{"formula": "Co4 Cu1 Se8", "sg": "F-43m, #216", "case": "+1% biaxial strain in (111), no Poisson relaxation", "xc": "PET-OMat-S (machine-learned potential)", "strain-induced change in total energy [meV/atom]": 1.514, "average in-plane stress (tensile positive) [GPa]": 1.262}
{"formula": "A-type yttrium sesquioxide", "case": "uniaxial strain ε = -1% along [11-20]", "xc": "r2SCAN", "directional harmonic mean hole mass ⟨1/mh*⟩⁻¹ [m0]": 0.944, "strain-induced change in total energy [meV/atom]": 0.386, "uniaxial stress (tension positive) [GPa]": -0.831}
{"formula": "Ag1 Au1 Zn2", "sg": "P4/mmm, #123", "xc": "PBEsol", "density of states within about 0.2 eV of the Fermi energy [states/eV per atom]": 0.238, "average band velocity magnitude at EF [10⁵ m/s]": 13.05}
{"formula": "ditantalum boride", "sg": "I4/mcm, #140", "xc": "HSE06", "formation energy per atom [eV/atom]": -0.64}
{"formula": "CaRuCuSi2", "sg": "I-4m2", "case": "-1.5% biaxial strain in the (001) plane, other dimensions held", "xc": "OFR2", "calculated VBM–CBM gap [eV]": 0.00}
{"formula": "Ag1 Cu6 Ni1", "sg": "Pmm2, #25", "case": "+2% isotropic strain within the (010) plane", "xc": "HSE06", "V/N [Å^3/atom]": 12.9}
{"formula": "B2 Cu2 S1 Se3", "sg": "P1, #1", "case": "ordering with C2 symmetry, 50% of pairs unlike", "xc": "HSE06", "unit-cell parameter a [angstrom]": 5.202, "cell length b [angstrom]": 5.301, "c-axis lattice parameter [angstrom]": 5.951, "D_calc [g cm⁻³]": 5.354, "mean nearest-neighbour distance [angstrom]": 2.077}
{"formula": "Hf2 P1 Pd1", "sg": "Cmcm, #63", "xc": "SevenNet-l3i5 (machine-learned potential)", "formation energy per atom [eV/atom]": -0.86}
{"formula": "SbNiF6", "sg": "R-3", "case": "at 3 GPa", "xc": "BLYP+SOC", "density of states within about 0.2 eV of the Fermi energy [states/eV per atom]": 0.293, "largest atomic spin magnetic moment [Bohr magnetons]": 1.483, "magnitude of the largest atomic orbital magnetic moment [Bohr magnetons]": 0.125}
{"formula": "La1 Pd1 Sn2", "sg": "Cmcm, #63", "xc": "PBEsol", "V/N [Å^3/atom]": 24.6}
{"formula": "Cd1 Hg3 Te4", "sg": "Pmn2_1, #31", "xc": "PBEsol", "formation energy per atom [eV/atom]": -0.17}
{"formula": "Hf1 K1 O6 Sc1 Ti1", "sg": "F-43m, #216", "xc": "MACE-MPA-0 (machine-learned potential)", "formation energy per atom [eV/atom]": -2.89}
{"formula": "B2 Mo2 Ta1", "sg": "P4/mbm, #127", "case": "+2.4% isotropic strain within the (001) plane", "xc": "r2SCAN+SOC", "density of states within about 0.2 eV of the Fermi energy [states/eV per atom]": 0.512, "strain-induced change in total energy [meV/atom]": 25.02, "average in-plane stress (tensile positive) [GPa]": 13.46}
{"formula": "Li2 Mn2 Ni1 O6", "sg": "R3, #146", "xc": "PET-OMat-S+D3(BJ) (machine-learned potential)", "remark": "without LO-TO splitting", "highest Γ-point phonon frequency [cm⁻¹]": 603}
{"formula": "Cu4 In4 Mg3 Pb3", "sg": "Cm, #8", "case": "ordering with Cm symmetry, 88% of pairs unlike", "xc": "optPBE-vdW", "density of states within about 0.4 eV of the Fermi energy [states/eV per atom]": 0.353}
{"formula": "Ag2 Al8 Ni3 Rh3", "sg": "P4/mmm, #123", "case": "with the lattice vectors of Rh3Ni3Cu2Al8", "xc": "r2SCAN", "density of states within about 0.4 eV of the Fermi energy [states/eV per atom]": 0.374, "GH [GPa]": 79.03, "Young's modulus (Voigt–Reuss–Hill average) [GPa]": 211.6, "elastic modulus C11 [GPa]": 361.5, "elastic modulus C12 [GPa]": 100.1, "elastic modulus C13 [GPa]": 191.7}